[LAK on r2SCAN geometries] a-InZnO (In:Zn = 1:2), O atom (bonded to 1 In and 3 Zn; 3.45 Å from the defect) at an O vacancy (charge +2; the missing O was bonded to 3 Zn; nearest metals Zn at 2.1 Å, Zn at 2.2 Å, Zn at 2.8 Å, Zn at 2.8 Å and Zn at 3.2 Å) (remark: such values missed their lab check; a learned potential made the glass; the sign means little, as η is near 1): C_Q (e²qQ/h) of ¹⁷O = -1.51 MHz
[LAK on r2SCAN geometries] amorphous In-Ga-Zn oxide (In:Ga:Zn = 3:2:1), O atom (of a hydroxyl; neighbours Zn at 2.14 Å (which has 5 O), In at 2.18 Å (5 O), In at 2.36 Å (6 O), In at 2.50 Å (6 O); H at 0.978 Å; 0.98 Å from the defect) at interstitial H (charge +1; as a hydroxyl; nearest metals In at 2.3 Å, In at 2.5 Å, In at 2.6 Å, Zn at 2.7 Å and In at 2.8 Å) (remark: such values missed their lab check; a learned potential made the glass): C_Q (e²qQ/h) of ¹⁷O = -5.65 MHz, quadrupolar asymmetry parameter η_Q = 0.16
[LAK on r2SCAN geometries] amorphous In-Ga-Zn oxide (In:Ga:Zn = 1:4:1), O atom (bonded to 1 In and 2 Ga; 3.23 Å from the defect) at interstitial H (charge -1; as a hydroxyl; nearest metals In at 2.4 Å, Ga at 2.5 Å, Ga at 2.7 Å, In at 2.8 Å and In at 2.8 Å) (remark: such values missed their lab check; a learned potential made the glass; metals trap two of the electrons, and in HSE06 such forms are almost never as stable as charge +1; includes a lasting rearrangement of the glass): C_Q (e²qQ/h) of ¹⁷O = 6.25 MHz
[r2SCAN] a-InGaO (In:Ga = 2:1), O atom (bonded to 3 In and 1 Ga at 1.88 to 2.30 Å), no defects, quench #5 (remark: such values missed their lab check; a learned potential made the glass): C_Q (e²qQ/h) of ¹⁷O = 2.02 MHz, quadrupolar asymmetry parameter η_Q = 0.84
[LAK on r2SCAN geometries] amorphous oxide with a metal composition of In:Ga:Zn = 4:1:1, O atom (bonded to 3 In and 1 Ga; 3.65 Å from the defect) at interstitial H (charge -1; as a hydroxyl; nearest metals Zn at 2.4 Å, In at 2.5 Å, Zn at 2.7 Å, In at 2.8 Å and In at 3.0 Å) (remark: such values missed their lab check; a learned potential made the glass; it may ionize in a larger cell; metals trap two of the electrons, and in HSE06 such forms are almost never as stable as charge +1): C_Q (e²qQ/h) of ¹⁷O = -2.84 MHz
[HSE06 on r2SCAN geometries] amorphous oxide with a metal composition of In:Ga:Zn = 2:1:2, O atom (bonded to 1 In and 2 Ga at 1.89 to 2.17 Å), no defects, quench #6 (remark: such values missed their lab check; a learned potential made the glass): C_Q (e²qQ/h) of ¹⁷O = 4.00 MHz
[r2SCAN] a-InGaO (In:Ga = 1:2), O atom (bonded to 1 In and 2 Ga; 3.57 Å from the defect) at interstitial H (charge +1; as a hydroxyl; nearest metals Ga at 2.4 Å, Ga at 2.5 Å, In at 2.5 Å, Ga at 2.6 Å and In at 2.8 Å) (remark: such values missed their lab check; a learned potential made the glass): C_Q (e²qQ/h) of ¹⁷O = 5.46 MHz, quadrupolar asymmetry parameter η_Q = 0.22
[HSE06 on r2SCAN geometries] a-InGaO (In:Ga = 1:1), O atom (bonded to 3 Ga; 2.59 Å from the defect) at interstitial H (charge -1; as a hydroxyl; nearest metals Ga at 2.4 Å, In at 2.5 Å, In at 2.6 Å, Ga at 2.6 Å and Ga at 2.8 Å) (remark: such values missed their lab check; a learned potential made the glass; it may ionize in a larger cell; metals trap two of the electrons, and in HSE06 such forms are almost never as stable as charge +1; includes a lasting rearrangement of the glass): C_Q (e²qQ/h) of ¹⁷O = 6.08 MHz
[HSE06 on r2SCAN geometries] a-GaZnO (Ga:Zn = 1:2), O atom (bonded to 1 Ga and 3 Zn; 3.95 Å from the defect) at interstitial H (charge -1; as a hydroxyl; nearest metals Ga at 2.4 Å, Zn at 2.4 Å, Zn at 2.5 Å, Zn at 2.6 Å and Zn at 2.7 Å) (remark: such values missed their lab check; a learned potential made the glass; metals trap two of the electrons, and in HSE06 such forms are almost never as stable as charge +1): C_Q (e²qQ/h) of ¹⁷O = 2.19 MHz
[r2SCAN] a-InZnO (In:Zn = 1:5), O atom (bonded to 1 In and 3 Zn; 3.56 Å from the defect) at an O vacancy holding one H (charge +1; as H on metal; the missing O was bonded to 2 In and 2 Zn; nearest metals Zn at 2.0 Å, Zn at 2.0 Å, In at 2.2 Å, In at 2.9 Å and Zn at 3.2 Å) (remark: such values missed their lab check; a learned potential made the glass): C_Q (e²qQ/h) of ¹⁷O = 1.54 MHz, quadrupolar asymmetry parameter η_Q = 0.47
[HSE06 on r2SCAN geometries] a-InGaO (In:Ga = 3:1), O atom (bonded to 4 In; 3.98 Å from the defect) at interstitial H (charge +1; as a hydroxyl; nearest metals In at 2.6 Å, Ga at 2.6 Å, Ga at 2.7 Å, In at 2.9 Å and In at 2.9 Å) (remark: such values missed their lab check; a learned potential made the glass): C_Q (e²qQ/h) of ¹⁷O = 3.38 MHz
[LAK on r2SCAN geometries] amorphous Ga-Zn oxide (Ga:Zn = 1:1), O atom (bonded to 3 Ga and 1 Zn; 2.87 Å from the defect) at an O vacancy (charge 0; the missing O was bonded to 1 Ga and 2 Zn; nearest metals Ga at 1.5 Å, Zn at 1.6 Å, Zn at 1.7 Å, Zn at 3.5 Å and Zn at 3.6 Å) (remark: such values missed their lab check; a learned potential made the glass): C_Q (e²qQ/h) of ¹⁷O = -3.69 MHz